Simulation summary

Hf2ZrGa3Al6 (Fmmm, no. 69); hybrid DFT (HSE06); calculated energy gap 0.0 eV
CoZrF6 (R-3, no. 148), at a pressure of 3 GPa; DFT (r2SCAN); density 4.307 g/cc; avg. NN distance rNN 2.010 Å; ⟨dNN⟩ (Zr site, 6-fold coordination) 2.012 Å
Lu2TeSeH2 (P-6m2, no. 187), 2/2 superlattice; PET-OMat-S (machine-learned potential); formation energy per atom -1.2 eV atom⁻¹
CuAlTe2 (R3m, no. 160), uniaxial strain ∥ [1-100]: +3%; PET-OMAD-S (machine-learned potential); volume per atom 27 Å^3/atom